Computed values

CsIn2TaO6 (space group Cmcm) was studied in a learned potential, which relaxed it where DFT didn't, where its average atomic volume at the MLIP-relaxed geometry equals 18.77 A^3/atom, its formation energy ΔEf predicted by a machine-learned interatomic potential (MLIP) for its own relaxed structure equals -2.248 eV atom⁻¹ and its energy relative to competing phases after MLIP-only relaxation equals 145 meV/atom.
Within a learned potential, which relaxed it where DFT didn't, Y2Ru2I (space group P-6m2) is found to have an average atomic volume at the MLIP-relaxed geometry of 25.68 A^3/atom, a formation energy ΔEf predicted by a machine-learned interatomic potential (MLIP) for its own relaxed structure of -0.557 eV atom⁻¹ and an energy relative to competing phases after MLIP-only relaxation of 130 meV/atom.
Within a learned potential, which relaxed it where DFT didn't, tetragonal Bi2OTeS (space group P4/nmm, No. 129) is found to have an average atomic volume at the MLIP-relaxed geometry of 24.20 A^3/atom, a formation energy ΔEf predicted by a machine-learned interatomic potential (MLIP) for its own relaxed structure of -0.508 eV atom⁻¹ and an energy relative to competing phases after MLIP-only relaxation of 91 meV/atom.
Within a learned potential, which relaxed it where DFT didn't, cubic LaLuCu2 (space group Fm-3m, No. 225) is found to have an average atomic volume at the MLIP-relaxed geometry of 21.79 A^3/atom, a formation energy ΔEf predicted by a machine-learned interatomic potential (MLIP) for its own relaxed structure of -0.154 eV atom⁻¹ and an energy relative to competing phases after MLIP-only relaxation of 48 meV/atom.
cubic Pt2TiAl (space group Fm-3m, No. 225) was studied in the learned potential PET-MAD, at its own relaxed structure and not DFT's, where its average atomic volume at the MLIP-relaxed geometry equals 15.13 A^3/atom, its formation energy ΔEf predicted by a machine-learned interatomic potential (MLIP) for its own relaxed structure equals -1.025 eV atom⁻¹ and its energy relative to competing phases after MLIP-only relaxation equals 42 meV/atom.